r2SCAN+rVV10 gives PbMgF6 (space group R-3) a conduction-band density of states effective mass of 0.82 m₀, a lightest principal electron mass of 0.78 m₀, a heaviest principal electron mass of 0.88 m₀, a density of states effective mass of holes mdh of 26.10 m₀, an effective hole mass mh* along the direction of smallest mass of 5.98 m₀ and a mh* along the heaviest direction of 10.72 m₀.
r2SCAN+D4 predicts that BiYO2Cl2 (space group No. 74) has a conduction-band density of states effective mass of 0.57 m₀, a smallest splitting between the lowest and next conduction bands near the conduction band minimum of 0.11 eV, a lightest principal electron mass of 0.55 m₀, a heaviest principal electron mass of 0.65 m₀, an interband spacing to the next-higher band at the electron band edge of 0.16 eV and a density of states effective mass of holes mdh of 4.86 m₀.
r2SCAN+rVV10 gives lithium gallate (space group No. 26) a conduction-band density of states effective mass of 0.38 m₀, a lightest principal electron mass of 0.34 m₀, a heaviest principal electron mass of 0.43 m₀, an interband spacing to the next-higher band at the electron band edge of 3.18 eV, a density of states effective mass of holes mdh of 4.49 m₀ and an effective hole mass mh* along the direction of smallest mass of 1.45 m₀.
r2SCAN meta-GGA predicts that calcite-type indium borate has a conduction-band density of states effective mass of 0.45 m₀, a lightest principal electron mass of 0.39 m₀, a heaviest principal electron mass of 0.63 m₀, an interband spacing to the next-higher band at the electron band edge of 3.58 eV, a density of states effective mass of holes mdh of 6.53 m₀ and an effective hole mass mh* along the direction of smallest mass of 1.39 m₀.
r2SCAN+rVV10 gives SnGa2O4Cl2 (space group No. 12) a conduction-band density of states effective mass of 0.42 m₀, a lightest principal electron mass of 0.31 m₀, a heaviest principal electron mass of 0.71 m₀, an interband spacing to the next-higher band at the electron band edge of 2.46 eV, a density of states effective mass of holes mdh of 4.66 m₀ and an effective hole mass mh* along the direction of smallest mass of 0.41 m₀.
r2SCAN+rVV10 gives Tl2TeCl6 (space group No. 225) a conduction-band density of states effective mass of 1.40 m₀, a lightest principal electron mass of 0.54 m₀, a heaviest principal electron mass of 0.54 m₀, an interband spacing to the next-higher band at the electron band edge of 1.22 eV, a density of states effective mass of holes mdh of 9.62 m₀ and an effective hole mass mh* along the direction of smallest mass of 2.85 m₀.
r2SCAN+rVV10 gives Y(TeO3)F (space group P21/m) a conduction-band density of states effective mass of 1.63 m₀, a lightest principal electron mass of 1.01 m₀, a heaviest principal electron mass of 3.93 m₀, an interband spacing to the next-higher band at the electron band edge of 1.87 eV, a density of states effective mass of holes mdh of 5.76 m₀ and an effective hole mass mh* along the direction of smallest mass of 0.83 m₀.
r2SCAN+rVV10 gives cesium metatitanate (space group No. 63) a conduction-band density of states effective mass of 1.84 m₀, a lightest principal electron mass of 0.61 m₀, a heaviest principal electron mass of 4.86 m₀, an interband spacing to the next-higher band at the electron band edge of 0.81 eV, a density of states effective mass of holes mdh of 6.33 m₀ and an effective hole mass mh* along the direction of smallest mass of 6.73 m₀.
r2SCAN+D4 predicts that rhombohedral perovskite AlBiO3 has a conduction-band density of states effective mass of 0.82 m₀, a smallest splitting between the lowest and next conduction bands near the conduction band minimum of 1.89 eV, a lightest principal electron mass of 0.38 m₀, a heaviest principal electron mass of 0.40 m₀, an interband spacing to the next-higher band at the electron band edge of 2.00 eV and a density of states effective mass of holes mdh of 7.74 m₀.
r2SCAN meta-GGA gives BiICl2 (space group No. 2) a conduction-band density of states effective mass of 1.42 m₀, a lightest principal electron mass of 0.62 m₀, a heaviest principal electron mass of 8.09 m₀, an interband spacing to the next-higher band at the electron band edge of 0.44 eV, a density of states effective mass of holes mdh of 2.89 m₀ and an effective hole mass mh* along the direction of smallest mass of 1.07 m₀.
r2SCAN+rVV10 predicts that InCl3 (space group C2/m) has a conduction-band density of states effective mass of 0.54 m₀, a lightest principal electron mass of 0.53 m₀, a heaviest principal electron mass of 0.59 m₀, an interband spacing to the next-higher band at the electron band edge of 0.76 eV, a density of states effective mass of holes mdh of 4.44 m₀ and an effective hole mass mh* along the direction of smallest mass of 1.58 m₀.
r2SCAN+rVV10 gives indium arsenate (space group No. 88) a conduction-band density of states effective mass of 0.23 m₀, a lightest principal electron mass of 0.23 m₀, a heaviest principal electron mass of 0.25 m₀, an interband spacing to the next-higher band at the electron band edge of 4.17 eV, a density of states effective mass of holes mdh of 15.34 m₀ and an effective hole mass mh* along the direction of smallest mass of 3.23 m₀.
r2SCAN+rVV10 gives InBeF5 (space group No. 2) a conduction-band density of states effective mass of 0.68 m₀, a lightest principal electron mass of 0.61 m₀, a heaviest principal electron mass of 0.78 m₀, an interband spacing to the next-higher band at the electron band edge of 2.79 eV, a density of states effective mass of holes mdh of 6.37 m₀ and an effective hole mass mh* along the direction of smallest mass of 5.84 m₀.
r2SCAN+rVV10 gives calcium stannate (space group No. 161) a conduction-band density of states effective mass of 0.40 m₀, a lightest principal electron mass of 0.35 m₀, a heaviest principal electron mass of 0.44 m₀, an interband spacing to the next-higher band at the electron band edge of 3.32 eV, a density of states effective mass of holes mdh of 5.17 m₀ and an effective hole mass mh* along the direction of smallest mass of 2.20 m₀.